DFT results

wurtzite GaN, (Mg_Ga–Ca_Ga) defect complex, charge -1, spin 1/2, about Cs symmetry, nucleus: Ga with 4 N at 1.93 to 1.94 Å, 1.93 Å from the atom with the most spin, mean of 2 alike; PBEsol on HSE06 geometries; ⁶⁹Ga quadrupolar coupling constant CQ: 8.51 MHz; spin-up minus spin-down electron count in the atom's Voronoi cell: -0.002 electrons